compound & symmetry & theory & result \\
\hline
LaNi2Ge2 (lanthanum nickel germanide) & I4/mmm, #139 & r2SCAN & shortest Ni–Ge bond length 2.37 angstrom; shortest La–Ni bond length 3.24 angstrom \\
CsCaICl2 & P4/mmm, #123 & r2SCAN+rVV10 & shortest Ca–Cl bond length 2.70 angstrom; shortest Ca–I bond length 3.07 angstrom; shortest Cs–I bond length 3.82 angstrom \\